Computed values

Within HSE, C_O point defect close to the interface of amorphous Al₂O₃ on amorphous InGaZnO₄ (3.5 Å into the a-InGaZnO₄ from interface 2) (remark: one site in one model; one charge is only metastable; the glass itself may hold the carrier; a nearby site is lower; a lower state of another sort isn't counted; includes a wider rearrangement of the stack; an unsure charge correction; this method missed its lab check) is found to have a (+6/+4) charge transition level above the VBM of amorphous InGaZnO₄ of 2.64 eV.
Within HISS, nitrogen substituting for oxygen near the interface of amorphous SiO₂ on amorphous InGaZnO₄, model 2 (3.5 Å into the a-InGaZnO₄ from interface 2) (remark: one site in one model; the same calculation in HSE06 missed its lab check) is found to have a (0/-1) charge transition level above the VBM of amorphous InGaZnO₄ of 2.24 eV.
Within HISS, Ga_Hf point defect close to the interface of amorphous HfO₂ on amorphous InGaZnO₄ (d = 1.7 Å from interface 2 into a-HfO₂, local coordination 6 × O) (remark: one site in one model; a metastable level in HSE06; involves a charge at which the stack's own anions bond to each other; the same calculation in HSE06 missed its lab check) is found to have a (+1/0) charge transition level above the VBM of amorphous InGaZnO₄ of 2.76 eV.